First-principles data

crystal	symmetry	theory	net spin moment [Bohr magnetons per atom]
CuSiO3	No. 51	r2SCAN	0.00
MoCl3	P-31c	r²SCAN+U+rVV10	0.00
Li-Cd compound LiCd2	No. 63	r2SCAN	0.00
K3Mo2Cl9	R3	r²SCAN+U+rVV10	0.00
Mn	No. 229	r2SCAN	0.00
Sc2CF2	No. 186	r²SCAN+rVV10	0.00
CoMoTeO6	No. 18	r²SCAN+rVV10	0.00
Hf-Pd-Hg compound Hf2Pd2Hg	No. 127	r2SCAN	0.00
Eu(OH)Cl	No. 186	PBE	1.75
AgInSn2S6 (silver indium tin sulfide)	No. 12	HSE06	0.00
CaBe2Si2O7	No. 31	r2SCAN	0.00
Gd-Ir-Zn compound GdIr4Zn	No. 187	r2SCAN	1.14
K2ZrSiO5	No. 63	r2SCAN	0.00
Li2TcI6 (lithium technetium iodide)	No. 12	optB88-vdW	0.00
CsGdZnTe3	Cmcm	HSE06	1.17
Li2FeSiO4	P2/c	r²SCAN+U	0.00